[r2SCAN] a Ge dangling bond (backed by two Ge and one O) with added NH2 near the interface of GeO2 on Ge(001), 0.8 Å into the Ge from interface 1 (remark: one site in one model; the site was built around H, so may be tight; a lower structure may be missing; the passivant also bonds to other atoms; its depth differs with its charge; not checked against measurements): binding energy (positive if bound) relative to a free NH2 radical, charge 0 before and after = 3.38 eV, binding energy (positive if bound) relative to a free NH2 radical, Fermi level at the VBM of Ge = 3.38 eV, energy to remove the bound NH2 as a free radical, with EF at mid-gap of Ge = 3.30 eV, binding energy of NH2 relative to the free radical (positive = bound), Fermi energy at the Ge conduction band edge = 3.17 eV